DFT results

LiMgCuSi2 (space group I-4m2) by r2SCAN meta-GGA → calculated density 3.26 g cm⁻³, signed distance to the hull of all other phases (positive above) 133 meV atom⁻¹, cohesion energy 3.37 eV/atom, electronic density of states at the Fermi level N(E<sub>F</sub>) 0.27 per eV per atom
monoclinic barium bismuthate (space group C2/m) by r²SCAN+rVV10 → calculated density 7.99 g cm⁻³, cohesion energy 4.74 eV/atom; vs experimental value: BaBiO3 (orthorhombic): density = 7.88 g/cm³
intermetallic LiInSn<sub>4</sub> (space group P4/mmm) by r2SCAN meta-GGA → calculated density 6.28 g cm⁻³, signed distance to the hull of all other phases (positive above) 173 meV atom⁻¹, cohesion energy 2.81 eV/atom, electronic density of states at the Fermi level N(E<sub>F</sub>) 0.37 per eV per atom
Na2BaBiH (space group P4/mmm) by r2SCAN meta-GGA → calculated density 4.71 g cm⁻³, signed distance to the hull of all other phases (positive above) 68 meV atom⁻¹, cohesion energy 2.39 eV/atom
gallium antimonate (GaSbO<sub>4</sub>) (space group I4<sub>1</sub>md) by r2SCAN meta-GGA → calculated density 6.58 g cm⁻³, signed distance to the hull of all other phases (positive above) -102 meV atom⁻¹, cohesion energy 4.59 eV/atom; vs experimental value: GaSbO4 (tetragonal, P42/mnm): density = 6.57 g/cm³
Cs<sub>2</sub>AgScCl<sub>6</sub> (cesium silver scandium chloride) (space group Fm-3m) by r²SCAN+rVV10 → calculated density 3.75 g cm⁻³, signed distance to the hull of all other phases (positive above) -19 meV atom⁻¹, cohesion energy 3.86 eV/atom
Mg<sub>5</sub>Ca<sub>7</sub>Te<sub>4</sub>O<sub>24</sub> (space group R3) by r2SCAN meta-GGA → calculated density 4.61 g cm⁻³, signed distance to the hull of all other phases (positive above) 38 meV atom⁻¹, cohesion energy 5.00 eV/atom
AgTe<sub>2</sub> (silver telluride) (space group P-3m1) by r²SCAN+rVV10 → calculated density 7.57 g cm⁻³, signed distance to the hull of all other phases (positive above) 49 meV atom⁻¹, cohesion energy 2.72 eV/atom, electronic density of states at the Fermi level N(E<sub>F</sub>) 0.51 per eV per atom
Re2Al3Si (space group P4mm) by DFT (PBEsol) → calculated density 9.63 g cm⁻³, electronic density of states at the Fermi level N(E<sub>F</sub>) 0.93 per eV per atom
BaN<sub>3</sub>F (space group P6<sub>3</sub>/mmc) by DFT (PBEsol) → calculated density 3.45 g cm⁻³
MgZn2Cl6 (space group I212121) by rev-vdW-DF2 → calculated density 2.67 g cm⁻³, signed distance to the hull of all other phases (positive above) 38 meV atom⁻¹
intermetallic TiV<sub>2</sub>Re (space group Fm-3m) by r2SCAN meta-GGA → calculated density 9.76 g cm⁻³, signed distance to the hull of all other phases (positive above) 43 meV atom⁻¹, cohesion energy 5.64 eV/atom, electronic density of states at the Fermi level N(E<sub>F</sub>) 1.05 per eV per atom
Na<sub>2</sub>Be<sub>3</sub>O<sub>4</sub> (sodium beryllium oxide) (space group R32) by r2SCAN meta-GGA → calculated density 2.75 g cm⁻³, signed distance to the hull of all other phases (positive above) 54 meV atom⁻¹, cohesion energy 5.19 eV/atom
BaSi<sub>6</sub> (barium silicide) (space group C2/m) by r²SCAN+rVV10 → calculated density 3.28 g cm⁻³, signed distance to the hull of all other phases (positive above) 73 meV atom⁻¹, cohesion energy 4.57 eV/atom, electronic density of states at the Fermi level N(E<sub>F</sub>) 0.06 per eV per atom
InRb<sub>2</sub>BrCl<sub>2</sub> (space group I4/mmm) by optB86b-vdW → calculated density 3.41 g cm⁻³, signed distance to the hull of all other phases (positive above) 20 meV atom⁻¹
bismuth chloride (BiCl<sub>3</sub>) (space group P6<sub>3</sub>/m) by r²SCAN+rVV10 → calculated density 5.22 g cm⁻³, cohesion energy 2.83 eV/atom; vs experimental value: BiCl3 (Pna21): density = 4.75 g/cm³ (printed as specific gravity), cohesive energy = 951.2 kJ/mol (298.15 K, enthalpy of atomisation at 298 K)
SnNa<sub>2</sub>GeF<sub>6</sub> (space group R3m) by r2SCAN meta-GGA → calculated density 3.31 g cm⁻³, signed distance to the hull of all other phases (positive above) 59 meV atom⁻¹, cohesion energy 4.05 eV/atom
MgAu<sub>2</sub>O<sub>4</sub> (magnesium gold oxide) (space group C2/c) by r2SCAN meta-GGA → calculated density 9.59 g cm⁻³, signed distance to the hull of all other phases (positive above) -20 meV atom⁻¹, cohesion energy 3.82 eV/atom
TiMnCo<sub>3</sub>Ge (titanium manganese cobalt germanide) (space group P3m1) by r2SCAN meta-GGA → calculated density 8.07 g cm⁻³, cohesion energy 4.71 eV/atom, electronic density of states at the Fermi level N(E<sub>F</sub>) 0.25 per eV per atom
Ca<sub>2</sub>SnGe<sub>2</sub> (calcium tin germanide) (space group P4/mbm) by r2SCAN meta-GGA → calculated density 4.66 g cm⁻³, signed distance to the hull of all other phases (positive above) 19 meV atom⁻¹, cohesion energy 3.65 eV/atom, electronic density of states at the Fermi level N(E<sub>F</sub>) 0.39 per eV per atom
Li<sub>3</sub>Ge (lithium germanide) (space group Fm-3m) by r2SCAN meta-GGA → calculated density 2.60 g cm⁻³, signed distance to the hull of all other phases (positive above) 31 meV atom⁻¹, cohesion energy 2.50 eV/atom, electronic density of states at the Fermi level N(E<sub>F</sub>) 0.32 per eV per atom
LiSbSi<sub>2</sub>O<sub>6</sub> (space group Pbcn) by r2SCAN meta-GGA → calculated density 3.65 g cm⁻³, signed distance to the hull of all other phases (positive above) 27 meV atom⁻¹, cohesion energy 5.56 eV/atom
HgLi<sub>2</sub>SCl<sub>2</sub> (space group Cmc2<sub>1</sub>) by DFT (PBEsol) → calculated density 3.85 g cm⁻³
NaZnMoO<sub>5</sub>H (space group Pnma) by r²SCAN+rVV10 → calculated density 4.06 g cm⁻³, signed distance to the hull of all other phases (positive above) -1 meV atom⁻¹, cohesion energy 4.74 eV/atom; vs experimental value: density = 3.965 g/cm³ (single crystal, calculated from lattice parameters, X-ray)
YBeI (yttrium beryllium iodide) (space group P-3m1) by r²SCAN+rVV10 → calculated density 4.76 g cm⁻³, cohesion energy 4.02 eV/atom, electronic density of states at the Fermi level N(E<sub>F</sub>) 0.426 per eV per atom
intermetallic YbZnSn (space group P6<sub>3</sub>mc) by r2SCAN meta-GGA → calculated density 8.69 g cm⁻³, signed distance to the hull of all other phases (positive above) -81 meV atom⁻¹, cohesion energy 2.86 eV/atom, electronic density of states at the Fermi level N(E<sub>F</sub>) 0.30 per eV per atom
Ba<sub>15</sub>SrTi<sub>16</sub>O<sub>48</sub> (barium strontium titanium oxide) (space group R3m) by r²SCAN+rVV10 → calculated density 5.81 g cm⁻³, signed distance to the hull of all other phases (positive above) 90 meV atom⁻¹, cohesion energy 6.54 eV/atom
MgTa<sub>2</sub>C (magnesium tantalum carbide) (space group P6<sub>3</sub>/mmc) by r2SCAN meta-GGA → calculated density 10.57 g cm⁻³, cohesion energy 6.66 eV/atom, electronic density of states at the Fermi level N(E<sub>F</sub>) 0.256 per eV per atom
Li<sub>3</sub>BrF<sub>2</sub> (space group I4/mmm) by r2SCAN meta-GGA → calculated density 3.13 g cm⁻³, signed distance to the hull of all other phases (positive above) 47 meV atom⁻¹, cohesion energy 3.95 eV/atom
SrPd2Al2 (space group I4/mmm) by r2SCAN meta-GGA → calculated density 5.72 g cm⁻³, signed distance to the hull of all other phases (positive above) 58 meV atom⁻¹, cohesion energy 4.16 eV/atom, electronic density of states at the Fermi level N(E<sub>F</sub>) 0.51 per eV per atom
ThAg2Hg (space group Fm-3m) by DFT (PBEsol) → calculated density 12.44 g cm⁻³, electronic density of states at the Fermi level N(E<sub>F</sub>) 0.42 per eV per atom
KNaPb<sub>2</sub>O<sub>3</sub> (potassium sodium lead oxide) (space group P2<sub>1</sub>3) by r2SCAN meta-GGA → calculated density 6.39 g cm⁻³, cohesion energy 3.68 eV/atom